| compound | space group | functional | formation energy [eV/atom] |
|---|---|---|---|
| Cs7AsS2 | Immm, orthorhombic | HSE06+D3 | -0.87 |
| CoFeGe2 | P2_1, monoclinic | r2SCAN | 0.04 |
| TaMgLi3O5 | P-1, triclinic | r2SCAN | -2.74 |
| MgCaSeS | R3m, rhombohedral | r2SCAN+rVV10 | -1.97 |
| SnAl2MnN4 | I-4, tetragonal | r2SCAN | -0.86 |
| DyPdSb | F-43m | r2SCANh | -1.34 |
| WCaN2 | P6_3/mmc, hexagonal | r2SCAN+rVV10 | -1.17 |
| CuIn15Si7O36(SO4) | Pm | r2SCANh | -2.10 |